Si2TeS3 [C2], (10-1) surface by r2SCAN meta-GGA (remark: may be polar) => surface energy 0.81 J/m²
cesium lead trifluoride(210) surface [P4mm, tetragonal] by r2SCAN+rVV10 => surface energy 0.26 J/m²
TlYS₄(001) surface [I4/mcm, tetragonal] by r2SCAN+rVV10 (remark: may be polar) => surface energy 0.75 J/m²
MgSiTeO₆(110) surface [P4₂nm, tetragonal] by r2SCAN meta-GGA => surface energy 1.30 J/m²
Hg₂GeSe₄(001) surface [P4̄2m, tetragonal] by r2SCAN+rVV10 => surface energy 0.31 J/m²
In3BrCl3 [R3c], (10-10) surface by r2SCAN+rVV10 (remark: perhaps lowered by a distortion) => surface energy 0.27 J/m²
HgZnSiSe4 [I-4], (100) surface by r2SCAN+rVV10 => surface energy 0.41 J/m²
ZrBeSi(112̄4) surface [P6₃/mmc, hexagonal] by r2SCAN meta-GGA => surface energy 2.18 J/m²
TiWO₄(311̄) surface [C2/m, monoclinic] by r2SCAN+rVV10 (remark: perhaps lowered by a distortion) => surface energy 1.68 J/m²
MgSb₂I₂(112̄0) surface [R3m, rhombohedral] by r2SCAN+rVV10 => surface energy 0.47 J/m²
Cs₂RbBiTe₃(111) surface [P2₁3, cubic] by r2SCAN+rVV10 => surface energy 0.25 J/m²
ZnAl2S4 [Fd-3m], (310) surface by r2SCAN meta-GGA => surface energy 0.71 J/m²
LiSrAgSiS₄(121) surface [I4̄, tetragonal] by r2SCAN+rVV10 => surface energy 0.68 J/m²
SrCaMn2Bi2H2 [P4mm], (102) surface by r2SCAN meta-GGA => surface energy 0.51 J/m²
BeAl₂SiN₄(100) surface [I4̄, tetragonal] by r2SCAN meta-GGA => surface energy 4.55 J/m²
TaFe₂Ru₉Ga₂Al₄(1̄21) surface [P1̄, triclinic] by r2SCAN meta-GGA => surface energy 2.72 J/m²
ZrW₂N₄(001) surface [Cc, monoclinic] by r2SCAN meta-GGA (remark: may be polar) => surface energy 2.67 J/m²
CaCu₆O₈(331) surface [Fm3̄m, cubic] by r2SCAN meta-GGA => surface energy 0.79 J/m²
Cu5GaTe4 [I-42m], (111) surface by r2SCAN+rVV10 (remark: perhaps lowered by a distortion) => surface energy 0.26 J/m²
BaMgCdBiSb(001) surface [P2/m, monoclinic] by r2SCAN meta-GGA => surface energy 0.47 J/m²
InHfTaO₆(210) surface [P4₂nm, tetragonal] by r2SCAN meta-GGA => surface energy 1.50 J/m²
titania(112̄0) surface [P3̄1m, trigonal] by r2SCAN meta-GGA => surface energy 0.92 J/m² [experiment: TiO2 (rutile, P42/mnm): mean surface energy 2.2 J/m² (surface enthalpy)]
ordered KNaSnSbI₀.₅Br₀.₅(101̄4) surface [R3m, rhombohedral] by r2SCAN+rVV10 (remark: may be polar) => surface energy 0.45 J/m²
B₃O₂F₅(010) surface [Cc, monoclinic] by r2SCAN meta-GGA => surface energy 0.03 J/m²
ditungsten nitride(101̄0) surface [P6₃/mmc, hexagonal] by r2SCAN meta-GGA => surface energy 3.04 J/m²
Cs4Te3S3 [P21], (10-1) surface by r2SCAN+rVV10 => surface energy 0.26 J/m²
Cu2Ta4O11 [C2221], (130) surface by r2SCAN+U => surface energy 1.18 J/m²
ordered Nb₃Sn₀.₂₅Ge₀.₇₅(0001) surface [R3̄c, rhombohedral] by r2SCAN meta-GGA => surface energy 2.06 J/m²
ZnIn₂HfN₄(010) surface [Pmn2₁, orthorhombic] by r2SCAN+rVV10 => surface energy 1.70 J/m²
Rb₄Hf₄Ge₃O₁₆(110) surface [Pba2, orthorhombic] by r2SCAN meta-GGA => surface energy 0.70 J/m²
molybdenum diselenide(112̄8) surface [P6̄m2, hexagonal] by r2SCAN+rVV10 => surface energy 1.03 J/m²
MgZr₂O₅(100) surface [Cmcm, orthorhombic] by r2SCAN meta-GGA => surface energy 1.04 J/m²